With r2SCAN, we obtain for orthorhombic SrMg5Al2 in Immm, #71 a crystal density of 2.17 g/cm^3, an energy relative to competing phases of 34 meV atom⁻¹ and a total DOS at the Fermi energy of 0.37 per eV per atom.
With r2SCAN+rVV10, we obtain for orthorhombic aluminum monoxycarbide in Pna2_1, #33 a crystal density of 3.07 g/cm^3, an energy relative to competing phases of 88 meV atom⁻¹ and a cohesive energy Ec of 5.96 eV atom⁻¹. As measured, Al2CO (wurtzite, P63mc) has a density of 3.09 g/cm³ (X-ray density).
With r2SCANh, we obtain for Cu2InSe3 in Cc a crystal density of 5.79 g/cm^3 and an energy relative to competing phases of 14 meV atom⁻¹.
With r2SCAN, we obtain for trigonal terbium oxyselenide in P-3m1, #164 a crystal density of 8.13 g/cm^3 and an energy relative to competing phases of -102 meV atom⁻¹.
Calculations on cubic Ti2MoIn in Fm-3m, #225 with r2SCAN yield a crystal density of 7.43 g/cm^3, an energy relative to competing phases of 96 meV atom⁻¹, a cohesive energy Ec of 4.55 eV atom⁻¹ and a total DOS at the Fermi energy of 0.70 per eV per atom.
Calculations on cubic platinum silicide in P2_13, #198 with r2SCAN yield a crystal density of 12.35 g/cm^3, an energy relative to competing phases of 237 meV atom⁻¹, a cohesive energy Ec of 5.63 eV atom⁻¹ and a total DOS at the Fermi energy of 0.11 per eV per atom. As measured, PtSi (orthorhombic, Pnma) has a density of 12.4 g/cm³ (298 K).
Calculations on olivine-type calcium orthogermanate with r2SCAN yield a crystal density of 3.56 g/cm^3, an energy relative to competing phases of -34 meV atom⁻¹ and a cohesive energy Ec of 5.58 eV atom⁻¹. As measured, it has a density of 3.53 g/cm³ (γ, olivine type).
With r2SCAN, we obtain for Cd2FeSbO6 in R3 a crystal density of 6.70 g/cm^3, an energy relative to competing phases of 8 meV atom⁻¹ and a cohesive energy Ec of 4.16 eV atom⁻¹.